A Ga atom (bonded to 4 O; 3.80 Å from the defect) at interstitial H (charge +1; as a hydroxyl; nearest metals Ga at 2.3 Å, Ga at 2.6 Å, In at 2.8 Å, In at 3.1 Å and In at 3.1 Å) in amorphous phase of InGaZnO<sub>4</sub> (3 K/ps quench) was studied in r2SCAN (remark: such values missed their lab check; a learned potential made the glass), where its quadrupole coupling C_Q of ⁷¹Ga equals 19.5 MHz and its field-gradient asymmetry η equals 0.85.

The reaction O-H* + Si(OEt)4 → O-Si(OEt)3* + EtOH (first ligand exchange) on hydroxylated (101) surface of α-cristobalite SiO<sub>2</sub>, 4.9 OH nm⁻², all single silanols (1.63 nm² surface cell) was studied in ωB97M-V//r2SCAN+rVV10 (remark: r2SCAN+rVV10 missed its lab check on barriers), where its activation barrier (from the adsorbed state) equals 1.35 eV, its transition-state energy (relative to the separated reactants) equals 0.02 eV and its reverse barrier (from the adsorbed products) equals 1.50 eV.